crystal, case, theory, "C–H distance in the transition state, breaking bond [Å]", "imaginary frequency of the transition state (magnitude, rigid slab) [cm-1]", total net Bader charge of the adsorbed species in the TS geometry [e], ΔZPE‡ (forward) [eV]
reaction Ru(tmm)(CO)3* → Ru(CH2C(CH)CH2)(CO)3* + H* on Ru(0001) precovered with 10.1 O per nm², "1.59 nm² cell, tmm: trimethylenemethane", rev-vdW-DF2, 1.63, 825, -0.15, -0.14